Computed values

1. P63/mmc Mg(0001)/Fm-3m ScAs(100) junction: r²SCAN+rVV10 work of separation (WoS) 1.11 J/m2, minimum interfacial distance 2.76 angstrom, V_CPD -0.49 eV
2. Pm-3m LaPd3(110)/I4/mmm SrGa4(112) junction: r²SCAN+rVV10 work of separation (WoS) 2.61 J/m2, minimum interfacial distance 2.39 angstrom, V_CPD 0.30 eV
3. P63/mmc Nd(0001)/Fm-3m CaO(100) junction: r²SCAN+rVV10 (remark: this method failed a lab check: work of separation) work of separation (WoS) 0.93 J/m2
4. P42/mnm ZnF2(110) on R-3m RbDyO2(0001): r²SCAN+rVV10 work of separation (WoS) 0.37 J/m2, minimum interfacial distance 2.99 angstrom, interface dipole potential 3.08 eV